Relaxed structures from a DFT study of Cd on Al's site at the Sb core of the 90° Shockley partial in AlSb (F-43m)

They can include metastable forms and reference structures, such as a clean host or a free molecule. Learned potentials proposed many of the starting structures, and made any amorphous part.

The defect in the dipole's cell (Al287CdSb288, charge -1), relaxed in r2SCAN:
576
Lattice="21.3824 -21.4636 0.0156 23.9224 21.4636 -0.0279 0 0 17.4789" pbc="T T T"
Al 24.747 -17.435 0.013
Sb 24.637 -14.758 0.008
Al 19.604 -13.847 0.009
Sb 11.962 -11.158 0.017
Sb 19.566 -11.165 0.008
Sb 27.093 -11.157 0.003
Al 22.093 -10.279 0.006
Sb 22.125 -7.6 0.008
Sb 29.625 -7.62 0.004
Al 9.37 -6.662 0.016
Al 17.096 -6.685 0
Al 24.649 -6.703 0.006
Al 32.137 -6.749 0.025
Sb 32.206 -4.079 0.033
Sb 9.276 -3.984 0.017
Sb 24.775 -4.024 0.004
Al 4.172 -3.117 0.013
Al 19.791 -3.125 0.002
Al 27.302 -3.118 0
Sb 20.164 -0.464 -0.001
Al 1.23 0.454 0.024
Sb 23.036 3.123 0.002
Sb 38.595 3.099 0.01
Sb 15.64 3.262 -0.006
Al 25.577 4.032 0.004
Al 18.132 4.08 0.006
Sb 18.207 6.734 0.011
Sb 25.696 6.709 0.004
Sb 33.33 6.677 0.02
Al 20.708 7.613 0.004
Al 28.234 7.596 0.011
Al 35.877 7.596 -0.003
Sb 13.215 10.251 -0.01
Sb 20.73 10.28 0.009
Sb 28.269 10.28 0.002
Al 15.718 11.124 0.035
Al 23.232 11.186 -0.001
Al 30.8 11.183 0.014
Sb 23.188 13.862 -0.006
Sb 30.77 13.868 -0.004
Al 18.179 14.673 -0.008
Al 25.698 14.76 -0.01
Sb 25.581 17.437 -0.02
Al 20.537 18.316 -0.02
Sb 3.781 -0.451 0.093
Al 8.661 0.433 0.061
Al 33.337 3.974 0.096
Sb 15.686 13.784 0.086
Al 34.733 -3.253 0.204
Al 15.097 0.675 0.32
Sb 35.242 -0.66 0.705
Al 12.733 0.663 1.401
Sb 37.887 -0.671 1.896
Sb 13.322 -3.885 2.018
Al 13.263 -6.589 2.116
Sb 31.284 -0.567 2.136
Al 26.473 0.457 2.115
Sb 11.943 3.172 2.058
Al 7.069 4.077 2.139
Al 9.479 7.633 2.121
Sb 18.485 -18.321 2.189
Al 20.998 -17.422 2.195
Sb 20.872 -14.748 2.192
Sb 28.369 -14.725 2.17
Al 15.774 -13.855 2.193
Al 23.385 -13.86 2.191
Sb 15.763 -11.158 2.187
Sb 23.341 -11.186 2.188
Sb 30.831 -11.18 2.17
Al 33.35 -10.356 2.186
Al 18.301 -10.265 2.195
Al 25.849 -10.287 2.191
Al 10.697 -10.223 2.209
Sb 33.336 -7.71 2.194
Sb 18.336 -7.578 2.202
Sb 25.869 -7.619 2.189
Sb 10.709 -7.509 2.198
Al 20.879 -6.698 2.195
Al 28.38 -6.744 2.185
Sb 28.465 -4.078 2.183
Sb 5.492 -3.991 2.205
Sb 21.01 -4.018 2.202
Al 38.243 -3.303 2.192
Al 30.963 -3.196 2.198
Al 15.969 -3.063 2.16
Al 23.554 -3.113 2.188
Al 8.019 -3.037 2.242
Sb 23.908 -0.447 2.171
Al 19.044 0.444 2.22
Al 42.784 0.474 2.151
Sb 4.609 3.117 2.18
Sb 19.302 3.117 2.191
Sb 26.852 3.122 2.175
Al 21.813 4.024 2.192
Al 29.439 3.987 2.186
Al 37.201 3.96 2.187
Al 14.388 4.149 2.151
Sb 21.933 6.699 2.19
Sb 29.517 6.683 2.186
Sb 37.164 6.668 2.174
Sb 14.455 6.791 2.187
Al 16.968 7.605 2.195
Al 24.447 7.61 2.189
Al 32.072 7.571 2.227
Sb 16.976 10.26 2.211
Sb 24.487 10.29 2.186
Sb 32.094 10.28 2.198
Al 19.472 11.16 2.193
Al 27.008 11.192 2.185
Sb 19.427 13.827 2.192
Sb 26.98 13.875 2.179
Al 21.917 14.742 2.179
Al 29.503 14.79 2.183
Sb 21.795 17.416 2.166
Al 24.284 18.33 2.162
Sb 23.925 21.002 2.168
Al 35.822 -6.83 2.31
Sb 16.55 -0.446 2.256
Al 5.105 0.461 2.25
Sb 34.611 3.155 2.299
Sb 7.706 -0.365 2.411
Sb 35.768 -4.179 2.45
Cd 33.784 0.531 2.777
Sb 12.774 -0.402 3.934
Al 30.089 0.434 4.246
Al 38.871 0.451 4.205
Sb 14.507 -7.509 4.339
Al 12.165 -2.997 4.263
Sb 27.574 -0.461 4.348
Sb 41.471 -0.457 4.272
Sb 15.557 3.112 4.314
Sb 38.562 3.119 4.349
Al 41.101 4.029 4.34
Al 10.741 4.119 4.267
Sb 10.724 6.774 4.294
Sb 25.56 17.422 4.348
Al 20.538 18.34 4.342
Sb 22.256 -18.335 4.378
Al 24.756 -17.434 4.381
Sb 17.07 -14.752 4.372
Sb 24.631 -14.764 4.376
Al 19.599 -13.859 4.376
Al 27.13 -13.869 4.37
Sb 11.963 -11.17 4.388
Sb 19.567 -11.178 4.374
Sb 27.076 -11.204 4.372
Al 22.093 -10.289 4.374
Al 29.581 -10.332 4.361
Al 14.49 -10.219 4.364
Sb 29.57 -7.682 4.371
Sb 22.128 -7.611 4.374
Al 32.089 -6.891 4.38
Al 17.072 -6.652 4.385
Al 24.647 -6.707 4.373
Al 9.452 -6.536 4.388
Sb 32.066 -4.262 4.368
Sb 39.478 -4.103 4.402
Sb 17.168 -3.964 4.395
Sb 24.77 -4.033 4.37
Sb 9.482 -3.804 4.392
Al 4.144 -3.13 4.378
Al 19.759 -3.105 4.384
Al 27.292 -3.133 4.365
Sb 3.777 -0.459 4.372
Al 15.274 0.426 4.413
Al 1.251 0.461 4.351
Al 22.709 0.454 4.393
Sb 23.051 3.122 4.372
Sb 30.699 3.074 4.386
Sb 8.245 3.258 4.356
Al 18.06 4.006 4.367
Al 25.592 4.028 4.36
Sb 18.174 6.68 4.378
Sb 25.712 6.712 4.366
Sb 33.324 6.663 4.45
Al 13.218 7.642 4.367
Al 20.68 7.58 4.371
Al 28.251 7.611 4.364
Al 35.876 7.58 4.368
Sb 13.209 10.289 4.376
Sb 20.714 10.253 4.371
Sb 28.296 10.304 4.364
Al 15.729 11.108 4.402
Al 23.217 11.169 4.369
Al 30.831 11.23 4.373
Sb 15.709 13.755 4.443
Sb 23.177 13.846 4.363
Sb 30.838 13.936 4.361
Al 18.181 14.693 4.387
Al 25.685 14.748 4.359
Sb 20.151 -0.445 4.456
Al 33.33 3.953 4.477
Al 34.48 -3.298 4.657
Al 8.826 0.667 4.695
Sb 33.957 -0.724 5.301
Al 11.185 0.655 5.78
Sb 31.29 -0.688 6.345
Sb 11.916 3.167 6.434
Sb 30.833 -11.187 6.544
Sb 15.77 -11.149 6.543
Al 13.257 -6.591 6.545
Sb 13.312 -3.884 6.538
Al 30.932 -3.316 6.548
Sb 37.875 -0.512 6.458
Al 26.444 0.477 6.549
Al 42.769 0.459 6.454
Al 14.41 4.037 6.512
Al 29.404 4.018 6.538
Sb 14.44 6.704 6.533
Al 9.485 7.619 6.496
Al 24.444 7.596 6.549
Al 27.004 11.175 6.549
Sb 26.968 13.855 6.541
Al 21.919 14.746 6.545
Al 29.489 14.762 6.54
Sb 21.8 17.425 6.528
Al 24.291 18.338 6.531
Sb 23.951 21.015 6.504
Sb 18.464 -18.334 6.554
Al 20.984 -17.435 6.562
Sb 20.863 -14.758 6.564
Sb 28.366 -14.72 6.571
Al 23.378 -13.87 6.563
Al 15.797 -13.839 6.556
Sb 23.332 -11.194 6.562
Al 18.309 -10.268 6.557
Al 25.841 -10.298 6.555
Al 33.341 -10.333 6.578
Al 10.697 -10.228 6.572
Sb 33.333 -7.686 6.588
Sb 18.347 -7.588 6.553
Sb 25.855 -7.631 6.561
Sb 10.707 -7.516 6.57
Al 35.845 -6.871 6.649
Al 28.368 -6.771 6.559
Al 20.887 -6.704 6.558
Sb 28.422 -4.111 6.564
Sb 5.466 -4.026 6.553
Sb 21.019 -4.029 6.554
Al 38.211 -3.193 6.563
Al 7.979 -3.061 6.556
Al 23.562 -3.121 6.558
Al 15.925 -3.033 6.602
Sb 23.923 -0.458 6.572
Al 4.891 0.451 6.599
Al 18.83 0.451 6.624
Sb 4.604 3.127 6.555
Sb 19.276 3.108 6.556
Sb 26.832 3.138 6.555
Al 21.801 4.01 6.551
Al 37.278 4.015 6.573
Al 7.073 4.085 6.569
Sb 21.926 6.69 6.554
Sb 29.5 6.706 6.558
Sb 37.193 6.704 6.551
Al 16.945 7.576 6.562
Al 32.045 7.611 6.599
Sb 16.967 10.238 6.585
Sb 24.482 10.276 6.551
Sb 32.084 10.308 6.57
Al 19.469 11.132 6.557
Sb 19.439 13.797 6.554
Sb 35.812 -4.229 6.73
Sb 7.378 -0.442 6.651
Sb 34.745 3.084 6.694
Sb 16.219 -0.362 6.771
Al 35.451 0.492 7.08
Sb 11.151 -0.429 8.293
Al 11.793 -3.026 8.624
Al 30.334 0.445 8.628
Al 39.142 0.437 8.588
Al 10.753 4.101 8.631
Sb 22.249 -18.338 8.747
Sb 24.638 -14.757 8.748
Sb 17.07 -14.746 8.747
Al 27.126 -13.819 8.743
Sb 19.563 -11.17 8.749
Sb 27.094 -11.156 8.743
Al 14.497 -10.259 8.734
Al 22.09 -10.281 8.747
Al 29.607 -10.285 8.729
Sb 14.538 -7.565 8.707
Sb 22.124 -7.602 8.75
Sb 29.625 -7.618 8.743
Al 17.093 -6.689 8.741
Al 24.648 -6.704 8.748
Sb 39.473 -4.133 8.721
Sb 17.223 -4.013 8.736
Sb 24.773 -4.024 8.75
Al 4.172 -3.117 8.75
Al 19.789 -3.126 8.744
Al 27.3 -3.118 8.743
Sb 20.161 -0.465 8.741
Sb 27.742 -0.456 8.676
Sb 41.652 -0.47 8.677
Al 22.686 0.458 8.73
Sb 8.309 3.121 8.721
Sb 23.035 3.123 8.74
Sb 30.699 3.105 8.712
Sb 38.587 3.083 8.746
Sb 15.64 3.261 8.733
Al 25.576 4.034 8.738
Al 41.109 4.036 8.726
Al 18.133 4.079 8.744
Sb 18.207 6.733 8.748
Sb 25.693 6.711 8.742
Sb 10.717 6.754 8.678
Al 13.224 7.597 8.718
Al 20.708 7.613 8.741
Al 28.231 7.595 8.745
Al 35.871 7.579 8.737
Sb 13.217 10.247 8.729
Sb 20.73 10.279 8.746
Sb 28.268 10.279 8.741
Al 23.232 11.185 8.735
Sb 23.189 13.861 8.73
Sb 30.769 13.869 8.737
Al 18.184 14.669 8.731
Al 25.699 14.76 8.728
Sb 25.582 17.436 8.716
Al 20.543 18.312 8.718
Al 24.748 -17.434 8.751
Al 19.599 -13.851 8.75
Sb 11.958 -11.172 8.76
Al 32.138 -6.753 8.766
Al 9.369 -6.662 8.756
Sb 32.197 -4.077 8.765
Sb 9.275 -3.984 8.757
Sb 3.783 -0.451 8.829
Al 8.661 0.432 8.8
Al 1.232 0.453 8.756
Al 33.309 3.944 8.82
Sb 33.326 6.653 8.773
Al 15.724 11.107 8.774
Al 30.797 11.184 8.756
Sb 15.697 13.762 8.824
Al 34.723 -3.279 8.955
Al 15.096 0.674 9.058
Sb 35.27 -0.674 9.517
Al 12.732 0.663 10.14
Sb 37.917 -0.671 10.681
Sb 13.32 -3.888 10.758
Sb 11.943 3.171 10.797
Sb 18.49 -18.322 10.927
Al 21.003 -17.42 10.933
Sb 20.875 -14.746 10.931
Sb 28.37 -14.725 10.909
Al 15.754 -13.889 10.933
Al 23.389 -13.855 10.93
Sb 15.749 -11.184 10.927
Sb 23.346 -11.18 10.928
Sb 30.832 -11.181 10.909
Al 33.352 -10.362 10.925
Al 18.29 -10.279 10.935
Al 25.855 -10.277 10.93
Al 10.695 -10.228 10.949
Sb 33.339 -7.716 10.932
Sb 18.33 -7.589 10.942
Sb 25.883 -7.606 10.929
Sb 10.707 -7.514 10.937
Al 20.874 -6.703 10.936
Al 28.397 -6.723 10.925
Al 13.26 -6.593 10.856
Sb 5.491 -3.99 10.944
Sb 21.006 -4.022 10.943
Sb 28.494 -4.047 10.925
Al 38.263 -3.315 10.935
Al 31.008 -3.181 10.947
Al 15.966 -3.066 10.9
Al 23.55 -3.114 10.931
Sb 31.34 -0.505 10.879
Sb 23.902 -0.447 10.915
Al 26.463 0.463 10.858
Al 42.799 0.475 10.88
Sb 4.61 3.117 10.918
Sb 19.301 3.118 10.931
Sb 26.841 3.127 10.916
Al 37.182 3.889 10.93
Al 21.812 4.025 10.93
Al 29.424 3.994 10.923
Al 7.07 4.077 10.878
Al 14.389 4.147 10.89
Sb 37.134 6.613 10.915
Sb 21.931 6.7 10.929
Sb 29.509 6.686 10.926
Sb 14.456 6.788 10.927
Al 9.48 7.631 10.86
Al 16.97 7.598 10.936
Al 24.445 7.611 10.928
Sb 24.484 10.291 10.925
Sb 32.091 10.276 10.938
Al 19.474 11.156 10.932
Al 27.006 11.191 10.924
Sb 19.432 13.823 10.93
Sb 26.978 13.875 10.917
Al 21.922 14.739 10.918
Al 29.501 14.792 10.922
Sb 21.802 17.412 10.903
Al 24.289 18.328 10.899
Sb 23.935 21.001 10.902
Al 35.834 -6.864 11.045
Al 8.018 -3.037 10.98
Sb 16.546 -0.447 10.995
Al 19.039 0.444 10.96
Al 5.106 0.461 10.987
Al 32.065 7.566 10.968
Sb 16.981 10.251 10.953
Sb 7.707 -0.364 11.15
Sb 34.533 3.035 11.061
Sb 35.795 -4.213 11.171
Al 33.788 0.45 11.417
Sb 12.772 -0.402 12.673
Al 12.163 -2.997 13.002
Sb 41.513 -0.461 13.009
Al 30.104 0.454 13.015
Al 38.933 0.457 12.967
Al 10.741 4.117 13.006
Sb 10.725 6.773 13.033
Sb 22.259 -18.333 13.116
Al 24.759 -17.432 13.12
Sb 17.071 -14.753 13.112
Sb 24.633 -14.761 13.115
Al 19.601 -13.858 13.114
Al 27.133 -13.866 13.109
Sb 11.96 -11.182 13.125
Sb 19.568 -11.178 13.113
Sb 27.08 -11.2 13.111
Al 22.094 -10.287 13.113
Al 29.584 -10.328 13.099
Al 14.487 -10.227 13.102
Sb 29.576 -7.676 13.11
Sb 22.132 -7.609 13.112
Sb 14.504 -7.516 13.077
Al 32.097 -6.895 13.118
Al 17.069 -6.656 13.123
Al 24.652 -6.703 13.112
Al 9.451 -6.536 13.126
Sb 32.089 -4.261 13.111
Sb 39.489 -4.11 13.147
Sb 17.164 -3.967 13.134
Sb 24.778 -4.028 13.109
Sb 9.481 -3.804 13.131
Al 4.144 -3.129 13.118
Al 19.754 -3.106 13.123
Al 27.302 -3.128 13.108
Sb 3.78 -0.459 13.11
Sb 27.591 -0.455 13.078
Al 1.256 0.462 13.088
Al 22.7 0.457 13.132
Sb 15.557 3.111 13.054
Sb 23.048 3.124 13.112
Sb 30.673 3.091 13.138
Sb 38.569 3.115 13.094
Sb 8.245 3.258 13.096
Al 18.06 4.005 13.108
Al 25.589 4.032 13.105
Al 41.109 4.03 13.077
Sb 18.174 6.679 13.121
Sb 25.708 6.715 13.107
Al 13.219 7.639 13.107
Al 20.68 7.58 13.113
Al 28.246 7.611 13.109
Al 35.874 7.566 13.11
Sb 13.211 10.286 13.115
Sb 20.715 10.252 13.113
Sb 28.294 10.305 13.105
Al 15.733 11.099 13.143
Al 23.218 11.169 13.111
Al 30.827 11.233 13.11
Sb 23.178 13.845 13.104
Sb 30.836 13.938 13.099
Al 18.188 14.687 13.126
Al 25.685 14.747 13.099
Sb 25.562 17.422 13.088
Al 20.55 18.332 13.083
Sb 20.144 -0.445 13.195
Al 15.271 0.426 13.152
Sb 33.324 6.643 13.179
Sb 15.718 13.745 13.186
Al 33.301 3.932 13.255
Al 34.512 -3.31 13.35
Al 8.824 0.667 13.435
Sb 34.01 -0.688 13.891
Al 11.184 0.655 14.52
Sb 31.352 -0.672 15.073
Sb 37.921 -0.51 15.188
Al 42.789 0.463 15.199
Sb 11.916 3.167 15.173
Al 9.486 7.62 15.235
Sb 23.964 21.016 15.245
Sb 18.47 -18.331 15.292
Al 20.988 -17.432 15.299
Sb 20.866 -14.755 15.302
Sb 28.366 -14.719 15.31
Al 23.382 -13.866 15.301
Al 15.8 -13.838 15.298
Sb 23.336 -11.19 15.301
Sb 30.834 -11.186 15.283
Sb 15.772 -11.148 15.282
Al 18.31 -10.267 15.296
Al 25.845 -10.293 15.294
Al 33.343 -10.334 15.316
Al 10.697 -10.227 15.307
Sb 33.334 -7.686 15.328
Sb 18.348 -7.587 15.291
Sb 25.864 -7.624 15.299
Sb 10.707 -7.515 15.306
Al 28.377 -6.76 15.298
Al 20.888 -6.703 15.296
Al 13.257 -6.591 15.283
Sb 28.446 -4.097 15.301
Sb 5.465 -4.025 15.293
Sb 21.02 -4.028 15.291
Sb 13.311 -3.884 15.276
Al 30.963 -3.305 15.292
Al 38.217 -3.192 15.303
Al 7.979 -3.061 15.296
Al 23.563 -3.12 15.294
Al 15.924 -3.032 15.341
Sb 23.923 -0.456 15.302
Al 4.89 0.451 15.34
Al 26.444 0.478 15.28
Sb 4.603 3.127 15.295
Sb 19.275 3.108 15.298
Sb 26.83 3.14 15.298
Al 14.41 4.037 15.252
Al 21.8 4.011 15.293
Al 29.401 4.021 15.309
Al 37.28 4.016 15.316
Al 7.073 4.085 15.308
Sb 14.44 6.705 15.274
Sb 21.925 6.691 15.296
Sb 29.5 6.708 15.301
Sb 37.196 6.705 15.292
Al 16.945 7.578 15.305
Al 24.444 7.597 15.293
Al 32.046 7.612 15.33
Sb 16.967 10.24 15.331
Sb 24.482 10.277 15.293
Sb 32.084 10.309 15.3
Al 19.469 11.132 15.299
Al 27.004 11.175 15.29
Sb 19.44 13.796 15.298
Sb 26.967 13.856 15.283
Al 21.92 14.745 15.287
Al 29.489 14.763 15.28
Sb 21.803 17.424 15.274
Al 24.293 18.338 15.273
Al 35.843 -6.861 15.377
Sb 7.377 -0.441 15.392
Al 18.828 0.451 15.365
Sb 34.748 3.078 15.435
Sb 35.809 -4.217 15.455
Sb 16.217 -0.362 15.511
Al 35.493 0.482 15.762
Sb 11.151 -0.428 17.033
Al 39.157 0.45 17.331
Sb 14.54 -7.558 17.445
Al 11.794 -3.026 17.363
Sb 27.743 -0.457 17.395
Sb 41.662 -0.465 17.414
Al 30.342 0.437 17.393
Al 10.753 4.103 17.371
Sb 10.717 6.755 17.418
Sb 22.247 -18.338 17.488
Sb 17.077 -14.738 17.487
Al 27.125 -13.82 17.482
Al 29.606 -10.286 17.467
Al 14.501 -10.25 17.472
Sb 39.467 -4.131 17.465
Sb 17.225 -4.009 17.474
Al 22.691 0.458 17.467
Sb 8.309 3.121 17.461
Sb 30.726 3.1 17.462
Al 41.113 4.043 17.461
Al 13.224 7.6 17.457
